Calculations on Ag2Rh2TiS6 in C2/m with r²SCAN yield a ⟨q_Bader⟩(Ag) of 0.52 e, a ⟨q_Bader⟩(Rh) of 0.61 e, a ⟨q_Bader⟩(Ti) of 1.89 e and a ⟨q_Bader⟩(S) of -0.69 e.
With r²SCAN, we obtain for MgSnO₃ in Pnma a ⟨q_Bader⟩(Mg) of 1.76 e, a ⟨q_Bader⟩(Sn) of 2.58 e and a ⟨q_Bader⟩(O) of -1.45 e.
With r2SCAN+rVV10, we obtain for Tb5CuBi3 in P-62m a ⟨q_Bader⟩(Tb) of 1.24 e, a ⟨q_Bader⟩(Cu) of -1.17 e and a ⟨q_Bader⟩(Bi) of -1.68 e.
Calculations on BaMgSb₂ in I4/mmm with r2SCAN+rVV10 yield a ⟨q_Bader⟩(Ba) of 1.30 e, a ⟨q_Bader⟩(Mg) of 1.54 e and a ⟨q_Bader⟩(Sb) of -1.42 e.
Calculations on W₇MoSe₁₆ in P6̄m2 with r2SCAN+rVV10 yield a ⟨q_Bader⟩(W) of 1.17 e, a ⟨q_Bader⟩(Mo) of 1.05 e and a ⟨q_Bader⟩(Se) of -0.58 e.
Calculations on Sn₃SbSe₆ in P2₁/m with r2SCAN+rVV10 yield a ⟨q_Bader⟩(Sn) of 1.11 e, a ⟨q_Bader⟩(Sb) of 1.03 e and a ⟨q_Bader⟩(Se) of -0.73 e.
Calculations on BaAgAs in P6̄m2 with r2SCAN+rVV10 yield a ⟨q_Bader⟩(Ba) of 1.33 e, a ⟨q_Bader⟩(Ag) of -0.21 e and a ⟨q_Bader⟩(As) of -1.12 e.
With r²SCAN, we obtain for LaPd₃O₄ in Pm3̄n a ⟨q_Bader⟩(La) of 2.11 e, a ⟨q_Bader⟩(Pd) of 0.69 e and a ⟨q_Bader⟩(O) of -1.05 e.